DFT results

| Compound | Case | Method | Remark | log10(θ) at adsorption-desorption equilibrium for the intact molecule, 250 °C, reactions ignored |
|---|---|---|---|---|
| bare a-HfO2 | HfCl4 adsorbed, 1.19 nm² cell, gas at 10 Pa | transition-state theory on ωB97M-V//r2SCAN+rVV10 | not checked against measurements; one patch of a glass that a learned potential made; the adsorbed molecule has a nearly broken bond | 0.0 |